Computed values

Q: What does r²SCAN give for IrSn₂Ge in Cmce, no. 64?
A: The volume is 20.2 Å³ per atom.

Task: estimate the r2SCAN+rVV10 result for ThMo₆Se₈ in R-3, no. 148.
Answer: volume 20.5 Å³ per atom

Task: estimate the r²SCAN result for Pd₇Al₁₃ in Pm, no. 6.
Answer: volume 16.1 Å³ per atom

Task: estimate the r²SCAN result for Ni2Cu4C in P-3m1.
Answer: volume 10.5 Å³ per atom

Q: What does r2SCANh give for Sr₂MgCdAs₂Se in R3m, no. 160?
A: The volume is 26.9 Å³ per atom.

Q: What does r²SCAN give for Sc₁₈Hf₄Zn₄₁ in P1, no. 1?
A: The volume is 17.2 Å³ per atom.

Task: estimate the r2SCAN+rVV10 result for Ba₁₁Ga₉C₆₀ in Amm2, no. 38.
Answer: volume 15.3 Å³ per atom

Task: estimate the r²SCAN result for PrPtSb in P6₃mc, no. 186.
Answer: volume 24.8 Å³ per atom

Q: What does r²SCAN give for Sc₂Ga₄O₉ in P6₃cm, no. 185?
A: The volume is 10.8 Å³ per atom.

Q: What does r2SCAN+rVV10 give for MgRu3Si4 in P-1?
A: The volume is 13.9 Å³ per atom.

Task: estimate the r²SCAN result for La₁₂Nb₄O₂₇Se in P1, no. 1.
Answer: volume 15.6 Å³ per atom

Task: estimate the r²SCAN result for Ca₅IrIn₂ in I4/mcm, no. 140.
Answer: volume 29.1 Å³ per atom